Simulation summary

Crystal	Case	Functional	Remark	Result
HfO<sub>2</sub> with the monoclinic P21/c structure and dual cation substitution by Sc (12.5%) and Nb (12.5%)	zero pressure, one Hf<sub>24</sub>Sc<sub>4</sub>Nb<sub>4</sub>O<sub>64</sub> SQS	r²SCAN+rVV10	not checked against measurements	total energy relative to the ferroelectric orthorhombic phase (Pca21) -43.2 meV per formula unit
(0001)-oriented wurtzite Al<sub>0.67</sub>Sc<sub>0.33</sub>N between shorted (111)-oriented aluminum electrodes	8 cation planes thick, ordered alloy with zigzag chains of the rarer cation, fcc Al strained to fit the film, abrupt single-domain model, with 1/3 N added for each outermost cation at its top interface, polarized away from the top interface, planes counted from the interface that the polarization points away from	r²SCAN+rVV10	not checked against measurements; an electrode reconstructed	out-of-plane polar displacement of cations relative to anions in cation layer 1 0.49 angstrom; out-of-plane polar displacement of cations relative to anions in cation layer 2 0.52 angstrom; out-of-plane polar displacement of cations relative to anions in cation layer 3 0.52 angstrom; out-of-plane polar displacement of cations relative to anions in cation layer 4 0.51 angstrom; out-of-plane polar displacement of cations relative to anions in cation layer 5 0.51 angstrom; out-of-plane polar displacement of cations relative to anions in cation layer 6 0.51 angstrom
amorphous SiO2 with 4.1 OH per nm²	Al atom (in AlCl2; bonded to 2 Cl, and to 2 O of the surface) of the adsorbed product of the step O-H* + AlCl3 → O-AlCl2* + HCl, coverage 0.69 per nm²	r²SCAN on r²SCAN+rVV10 geometries	one small patch, and a learned potential made the glass; the surface is metastable, as it has a lower form; the product may have lower forms	ground-state Bader charge of Al 2.44 e; q<sub>Bader</sub>(Al) with the core hole (hole charge included) 2.76 e; Bader electrons gained by the adsorbate upon core-hole creation (overestimates the charge transfer) 0.26
polar orthorhombic (Pca21) HfO2 with Y on 6.25% of the cation sites and compensating vacancies on 1.56% of the O sites, with the dopants filling adjacent cation planes in turn, normal to the polar phase's c axis	stress-free, Hf30Y2O63 cell, single domain, axis 1 the long one and 3 along the polarization as counted from fluorite	DFT (PBEsol)	not checked against measurements	piezoelectric charge coefficient (d33) -2.1 pm/V; piezoelectric charge coefficient (d31) -2.0 pm/V; piezoelectric charge coefficient (d32) -2.2 pm/V; piezoelectric charge coefficient (d15) -2.0 pm/V; piezoelectric charge coefficient (d24) 7.8 pm/V; d33,f (clamped film, along c) -3.44 pm/V